Calculated properties

HSE06 run on monoclinic BiOsSe (P2_1/c), (010) surface, thickness t = 16.0 Å finished: calculated minimum direct band gap = 0.699 eV